{"formula": "Pd", "sg": "Fm-3m", "case": "+1.2% uniaxial strain along [001]", "xc": "r2SCAN meta-GGA", "bulk resistivity at room temperature [μΩ·cm]": 10, "measured": "unstrained Pd (fcc, Fm-3m): resistivity 10.5 μΩ cm (295 K)"}
{"formula": "YOs2Si2", "sg": "I4/mmm", "xc": "GGA-PBEsol", "bulk resistivity at room temperature [μΩ·cm]": 16}
{"formula": "rock-salt YSe", "xc": "GGA-PBEsol", "bulk resistivity at room temperature [μΩ·cm]": 30}
{"formula": "RhCu", "sg": "P3m1", "xc": "GGA-PBEsol", "bulk resistivity at room temperature [μΩ·cm]": 12}
{"formula": "face-centered cubic Na", "xc": "r2SCAN meta-GGA", "bulk resistivity at room temperature [μΩ·cm]": 3, "measured": "Na (bcc, Im-3m): resistivity 4.7 μΩ cm (293 K)"}
{"formula": "RuCu", "sg": "P-6m2", "xc": "r2SCAN meta-GGA", "bulk resistivity at room temperature [μΩ·cm]": 17}
{"formula": "IrAgCu2", "sg": "I-4m2", "xc": "GGA-PBEsol", "bulk resistivity at room temperature [μΩ·cm]": 28}
{"formula": "B11 TiAg", "sg": "P4/nmm", "case": "+3% biaxial strain in the (001) plane, other dimensions held", "xc": "GGA-PBEsol", "bulk resistivity at room temperature [μΩ·cm]": 11}
{"formula": "Au2PdIn", "sg": "P3m1", "xc": "GGA-PBEsol", "remark": "doubtful", "bulk resistivity at room temperature [μΩ·cm]": 12}
{"formula": "fcc Ir", "sg": "Fm-3m", "case": "at 2.5 GPa", "xc": "GGA-PBEsol", "bulk resistivity at room temperature [μΩ·cm]": 4, "measured": "Ir (Fm-3m) at ambient pressure: resistivity 5.29 μΩ cm (electrical conductivity)"}
{"formula": "B2 IrAl", "sg": "Pm-3m", "case": "under biaxial strain of -0.5% in the (001) plane", "xc": "r2SCAN meta-GGA", "bulk resistivity at room temperature [μΩ·cm]": 3}
{"formula": "CsCl-type ScAg", "xc": "GGA-PBEsol", "bulk resistivity at room temperature [μΩ·cm]": 22}
{"formula": "AuCu3-type ScGa3", "xc": "GGA-PBEsol", "bulk resistivity at room temperature [μΩ·cm]": 12}
{"formula": "Li", "sg": "Im-3m", "xc": "r2SCAN meta-GGA", "bulk resistivity at room temperature [μΩ·cm]": 10, "measured": "resistivity 8.55 μΩ cm (273 K, conductivity)"}
{"formula": "rock-salt TiC", "sg": "Fm-3m", "xc": "GGA-PBEsol", "bulk resistivity at room temperature [μΩ·cm]": 12, "measured": "resistivity 60 μΩ cm (298 K)"}
{"formula": "Cu3Au-type PtCu3", "xc": "r2SCAN meta-GGA", "remark": "doubtful", "bulk resistivity at room temperature [μΩ·cm]": 3, "measured": "resistivity 2.7 μΩ cm (ordered L1_2, 298 K, phonon part only, residual resistivity subtracted)"}